Computed values

| Crystal | Space group | System | Theory | Remark | Result | measured |
|---|---|---|---|---|---|---|
| Na3AlP2 | Ibam, No. 72 | - | DD-r2SCANH | - | DD-r2SCANH minimum direct gap minus fundamental gap 0.25 eV | - |
| NaInF4 | Cmmm, No. 65 | - | HSE06 | - | magnetic moment 0.00 Bohr magnetons per atom | - |
| MgMnO2 | C2/c, No. 15 | - | PBE+U | - | max. atomic moment 4.21 Bohr magnetons; volume magnetization μ_0M 0.00 T; min(E_non-FM) − E_FM -54 meV per magnetic atom | - |
| Na2Hf(OH)6 | R-3, No. 148 | orbitals: H Hf Na O | r2SCAN+rVV10 | - | calculated offset of the lowest direct gap above the band gap E_g in a free-standing single layer 0.00 eV; depth of the highest occupied state below the vacuum level in an isolated layer 5.89 eV; vacuum level offset ΔE_vac between the two sides of an isolated layer 0.00 eV; calculated bulk-to-monolayer band-gap widening -0.38 eV; 2D magnetization M_2D of a freestanding layer 0 μB per nm² | - |
| Y2Pd2In | P4/mbm, No. 127 | - | PBE | - | bulk modulus B_0 85 GPa | - |
| CsNbMoO6 | Ima2, No. 46 | - | an optimally tuned hybrid (PBE-based) | - | tuned percentage of short-range HF exchange 20.3 %; ⟨r²⟩ − ⟨r⟩² of the Wannier function used for tuning 1.24 Å² | - |
| SrPb2TeO6 | R-3, No. 148 | gap: HSE06, wavelength: 589, thickness: 500 | r2SCAN with independent particles and HSE06's gap | - | IPA optical dielectric constant 4.53 | - |
| ScHfPt6 | P6_3/mmc, No. 194 | - | PBE | - | volume per atom 16.3 Å³/atom | - |
| Mg3SbN | Pm-3m, No. 221 | - | diffusion Monte Carlo on cohesion (with LDA's fixed nodes, against r2SCAN+rVV10) | - | change in cohesive energy on going from DFT to diffusion QMC -0.29 eV atom⁻¹ | - |
| KPbNbTcO6 | P4mm | - | r2SCAN+rVV10 | - | density 7.00 g/cc; ΔE vs. competing phases 8 meV/atom; cohesive energy of the solid 5.65 eV atom⁻¹ | - |
| MnCuP | P4/nmm, No. 129 | - | r2SCAN linear response, mean field | - | molecular-field Néel point from a linear-response calculation 1378 K | - |
| BaFeI4 | I-42m | - | r2SCAN | the magnetic order is undecided | magnetic moment 0.67 Bohr magnetons per atom | - |
| Rb3OI | P6_3/mmc, No. 194 | - | PBE | - | magnetic moment 0.00 Bohr magnetons per atom | - |
| tungsten mononitride | R-3m, No. 166 | - | PBE | - | density 10.29 g/cc; cohesive energy of the solid 6.83 eV atom⁻¹; density of states at the Fermi level 0.33 per eV per atom | WN (hexagonal, P-6m2): density = 15940 kg/m³ |
| Cs3YH6 | P2_1/c, No. 14 | - | PBE | - | volume per atom 26.0 Å³/atom | - |
| MgAgSn | R-3m | - | r2SCAN | - | magnetic moment 0.00 Bohr magnetons per atom | - |